Simulation summary

Calculations on DyAl3 (P63/mmc) with r2SCAN yield a Drude plasma energy ħΩ_p of 4.57 eV, an rms Fermi velocity ⟨v_F²⟩^(1/2) of 8.09 ×10⁵ m/s, an electrical resistivity times electron MFP of 20.4 ×10⁻¹⁶ Ω m², a smallest intraband plasma frequency of 4.34 eV, a largest principal plasma frequency of 5.00 eV and a product of resistivity and electron mean free path along the most favourable axis of 18.2 ×10⁻¹⁶ Ω m². Calculations on tetragonal CsPb(BF$_4$)Br$_2$ (P-4m2, tetragonal) with r2SCAN+rVV10 shifted to the HSE06 gap yield an index of refraction at 589 nm for light polarized perpendicular to the c-axis of 1.95 and a refractive index along the c axis at 589 nm of 1.67. Calculations on orthorhombic VFe$_{14}$Si (Cmmm, orthorhombic) with r2SCAN yield an EFG tensor eigenvalue V$_{zz}$ for V of 3.46 ×10²¹ V/m², a η$_Q$(V) of 0.52, a modulus of the vanadium nuclear quadrupole coupling e²Qq/h of 4.34 MHz, a highest nuclear quadrupole resonance frequency of vanadium of 0.905 MHz, an EFG tensor eigenvalue V$_{zz}$ for Si of -0.41 ×10²¹ V/m² and a η$_Q$(Si) of 0.99. With r2SCAN, we obtain for orthorhombic K$_5$TcO$_4$Cl$_2$ (Amm2, orthorhombic) a modulus of the chlorine nuclear quadrupole coupling e²Qq/h of 5.96 MHz and a highest nuclear quadrupole resonance frequency of chlorine of 3.11 MHz. With GW (G₀W₀@r2SCAN), we obtain for tetragonal Sr$_2$TcO$_4$ (I4/mmm, tetragonal) a theoretical min. direct gap of 2.55 eV, a theoretical E$_g$^SOC of 2.12 eV, a spectral weight of the quasiparticle peak at the VBM of 0.73 and a Z(CBM) of 0.72. With r2SCAN, we obtain for hexagonal Hf$_3$Zr$_3$VBi$_2$ (P-62m, hexagonal) a μ_V of 0.88 μ_B. Calculations on monoclinic Mg$_2$Ag$_4$Au$_3$ (C2/m, monoclinic) with r2SCAN yield a rigidity modulus of 33.1 GPa, an elastic modulus (E) of 90.0 GPa, a Poisson's ratio ν of 0.36, a mass per unit volume of 11.4 g/cm³, a bulk modulus of 106 GPa and a universal anisotropy index (5G_V/G$_R$ + K$_V$/K$_R$ − 6) of 1.3. With r2SCAN, we obtain for La2Ru3Zn (R-3m) a formation energy of -0.2 eV per atom. With r2SCAN, we obtain for rhombohedral Sc$_7$NCl$_{12}$ (R-3, rhombohedral) an occupation n_3d per Sc atom of 1.7, a Sc 3d-band center vs. E$_F$ (occupied states) of -3.09 eV, an occupation n_2p per N atom of 4.2, a N 2p-band center vs. E$_F$ (occupied states) of -4.67 eV, an occupation n_3p per Cl atom of 5.4 and a Cl 3p-band center vs. E$_F$ (occupied states) of -5.81 eV. Calculations on monoclinic K$_3$DyBi$_2$Se$_6$ (C2/m, monoclinic) with r2SCAN+rVV10 yield a hole mass along the b-axis of 0.57 m₀ and a m*$_h$,a of 0.60 m₀. Calculations on triclinic C$_8$H$_{21}$NO$_4$S (P-1, triclinic) with r2SCAN+rVV10 yield a bulk modulus K of 11 GPa. Calculations on hexagonal ScAgAl (P-6m2, hexagonal) with r2SCAN yield a Drude plasma energy ħΩ_p of 4.89 eV, an rms Fermi velocity ⟨v_F²⟩^(1/2) of 5.18 ×10⁵ m/s, an electrical resistivity times electron MFP of 11.6 ×10⁻¹⁶ Ω m², a smallest intraband plasma frequency of 4.08 eV, a largest principal plasma frequency of 6.19 eV and a product of resistivity and electron mean free path along the most favourable axis of 7.58 ×10⁻¹⁶ Ω m². Calculations on CaIrP (I41md) with r2SCAN yield a formation energy of -1.1 eV per atom. Calculations on tetragonal Sr$_2$Pd$_3$PtGe$_4$ (P-4m2, tetragonal) with r2SCAN yield a ρλ figure of merit along the worst transport axis of 47.9 ×10⁻¹⁶ Ω m². Calculations on monoclinic SrPdAu (C2/m, monoclinic) with r2SCAN yield a modulus of the palladium nuclear quadrupole coupling e²Qq/h of 59.9 MHz and a highest nuclear quadrupole resonance frequency of palladium of 17.3 MHz. With r2SCAN, we obtain for hexagonal HfNiP (P6$_3$/mmc, hexagonal) an average Hf Bader charge of 1.80 e, an average Ni Bader charge of -0.63 e and an average P Bader charge of -1.17 e.